tetragonal BaMnAlIn2 (space group P4/mmm)
functional: r2SCAN-L
volume: 25.1 Å³ per atom